Simulation summary

[r²SCAN ΔSCF on r²SCAN+rVV10 geometries] α-cristobalite SiO2(101) with 4.9 single silanols per nm², C atom (in C6H6N; bonded to N and 2 C) of the adsorbed product of the step OH* + aniline → NHPh* + H2O, coverage 0.61 per nm² (remark: not checked against measurements; the product may have lower forms): C 1s BE shift from C bonded to N and 2 C in aniline vapor = 0.08 eV, initial-state part of the C 1s shift (relative to C bonded to N and 2 C in gaseous aniline) = 0.87 eV, final-state (screening) part of the C 1s shift (relative to C bonded to N and 2 C in gaseous aniline) = -0.79 eV